DFT results

At the DD-PBE0 on HSE06 geometries level, Ti on Si's site next to interstitial N in 4H-SiC [P63mc] (4H polytype, charge +2, spin 1/2, on the quasi-cubic site of Si, about Cs symmetry, nucleus: Si with 4 C at 1.84 to 1.90 Å, 2.69 Å from the atom with the most spin, mean of 2 alike) (remark: the isotropic part lacks core polarization) shows a ²⁹Si isotropic hyperfine coupling constant of -58.2 MHz and an anisotropic HF interaction constant b for ²⁹Si (defined by A∥ = a + 2b) of -14.0 MHz.
According to r²SCAN on HSE06 geometries, the (Cr(i)–In(Si)) defect complex in diamond cubic Si (charge 0, spin 5/2, about C3v symmetry, nucleus: Si with 4 Si at 2.35 to 2.42 Å and 1 Cr at 2.74 Å, 2.74 Å from the atom with the most spin, mean of 3 alike) (remark: the isotropic part lacks core polarization) has a ²⁹Si isotropic hyperfine coupling constant of 3.68 MHz and an anisotropic HF interaction constant b for ²⁹Si (defined by A∥ = a + 2b) of -1.61 MHz.